First-principles data

| Crystal | Case | Theory | Remark | Result |
|---|---|---|---|---|
| θ-CuAl2(101) (Al/Cu termination) with a NH3 adlayer | 1.41 nm² of surface per periodic cell | harmonic free energies on rev-vdW-DF2 | not checked against measurements; rough, and ignores reactions | equilibrium adsorbate coverage at 200 °C, p(NH3) = 10 Pa 0.0 per nm²; equilibrium adsorbate coverage at 300 °C, p(NH3) = 10 Pa 0.0 per nm²; equilibrium adsorbate coverage at 400 °C, p(NH3) = 10 Pa 0.0 per nm² |
| an adlayer of atomic H on Ir(100) | 1.19 nm² cell | harmonic free energies on r2SCAN+rVV10//rev-vdW-DF2 | rough, and ignores reactions | equilibrium adsorbate coverage at 200 °C, p(H2) = 10 Pa 13.4 per nm²; equilibrium adsorbate coverage at 300 °C, p(H2) = 10 Pa 13.4 per nm²; equilibrium adsorbate coverage at 400 °C, p(H2) = 10 Pa 13.4 per nm² |